When wurtzite-type AlN with boron substituted on 16.7% of the cation sites ((0001) film, +2% biaxial strain, one Al₄₀B₈N₄₈ SQS, single-domain) is calculated with DFT-r2SCAN (remark: not checked against measurements), the piezoelectric stress coefficient e33 is 1.78 C m⁻², the piezoelectric stress coefficient e31 is -0.26 C m⁻², the piezoelectric stress coefficient e15 is 0.46 C m⁻² and the clamped-film piezoelectric coefficient e31,f is -0.83 C m⁻². When HfO₂:Mg (Pca2₁, 9.38% cation-site substitution, 4.69% of O sites vacant for charge balance) (zero external stress, one Hf₂₉Mg₃O₆₁ SQS supercell, one domain, index 1 for the long axis and 3 for the polar axis, pointing along P relative to fluorite) is calculated with DFT (LDA) (remark: not checked against measurements; functionals disagree widely), the piezoelectric stress coefficient e33 is -1.23 C m⁻². We ran DFT (LDA) on ZrO₂:Zn (Pca2₁, 3.12% cation-site substitution, 1.56% of O sites vacant for charge balance) ((111) thin film under +2% epitaxial strain, equal biaxial, one Zr₃₁ZnO₆₃ SQS supercell, single-domain, Cartesian 1 along the longest lattice vector of the polar cell, 3 along +P with fluorite as the zero of polarization) (remark: not checked against measurements) and found that its piezoelectric stress coefficient e33 is -1.23 C m⁻², its piezoelectric stress coefficient e31 is -1.22 C m⁻², its piezoelectric stress coefficient e32 is -1.85 C m⁻², its piezoelectric stress coefficient e15 is -0.11 C m⁻² and its piezoelectric stress coefficient e24 is 0.95 C m⁻². When GaN (wurtzite), Zn content 8.33% and Ti content 8.33% of cation sites ((0001) film, -2% biaxial strain, one Ga₄₀Zn₄Ti₄N₄₈ SQS, single-domain) is calculated with r2SCAN+rVV10 (remark: not checked against measurements), the piezoelectric stress coefficient e33 is 0.60 C m⁻², the piezoelectric stress coefficient e31 is -0.62 C m⁻², the piezoelectric stress coefficient e15 is -0.36 C m⁻² and the clamped-film piezoelectric coefficient e31,f is -0.80 C m⁻². When polar orthorhombic (Pca21) Hf0.5Zr0.5O2 with La on 6.25% of the cation sites, Si on 3.12% of the cation sites and compensating vacancies on 1.56% of the O sites (stress-free, one quasi-random Zr15Hf14La2SiO63 cell, single domain, axis 1 the long one and 3 along the polarization as counted from fluorite) is calculated with r2SCAN+rVV10 (remark: not checked against measurements), the piezoelectric stress coefficient e33 is -1.11 C m⁻², the piezoelectric stress coefficient e31 is -0.95 C m⁻², the piezoelectric stress coefficient e32 is -1.34 C m⁻², the piezoelectric stress coefficient e15 is 0.05 C m⁻² and the piezoelectric stress coefficient e24 is 0.74 C m⁻². We ran DFT (LDA) on polar orthorhombic (Pca21) HfO2 with Mg on 3.12% of the cation sites and compensating vacancies on 1.56% of the O sites ((111) film at -2% biaxial strain, one quasi-random Hf31MgO63 cell, single domain, axis 1 the long one and 3 along the polarization as counted from fluorite) (remark: not checked against measurements) and found that its piezoelectric stress coefficient e33 is -1.76 C m⁻², its piezoelectric stress coefficient e31 is -0.90 C m⁻², its piezoelectric stress coefficient e32 is -1.42 C m⁻², its piezoelectric stress coefficient e15 is -0.10 C m⁻² and its piezoelectric stress coefficient e24 is 0.72 C m⁻². We ran DFT (LDA) on Pca2_1 HfO₂:(La,Gd) with 3.12% La and 3.12% Gd on the cation sublattice and 1.56% charge-compensating V_O on the O sublattice (zero external stress, one Hf₃₀LaGdO₆₃ SQS supercell, one domain, index 1 for the long axis and 3 for the polar axis, pointing along P relative to fluorite) (remark: not checked against measurements) and found that its piezoelectric stress coefficient e33 is -1.59 C m⁻², its piezoelectric stress coefficient e31 is -1.16 C m⁻², its piezoelectric stress coefficient e32 is -1.50 C m⁻², its piezoelectric stress coefficient e15 is -0.13 C m⁻² and its piezoelectric stress coefficient e24 is 0.66 C m⁻². When polar orthorhombic (Pca21) HfO2 with N on 3.12% of the anion sites and compensating vacancies on 1.56% of the O sites ((111) film at 0% biaxial strain, Hf32O61N2 cell, single domain, axis 1 the long one and 3 along the polarization as counted from fluorite) is calculated with DFT-r2SCAN (remark: not checked against measurements), the piezoelectric stress coefficient e33 is -1.02 C m⁻², the piezoelectric stress coefficient e31 is -1.64 C m⁻², the piezoelectric stress coefficient e32 is -1.31 C m⁻², the piezoelectric stress coefficient e15 is -0.25 C m⁻² and the piezoelectric stress coefficient e24 is 0.59 C m⁻².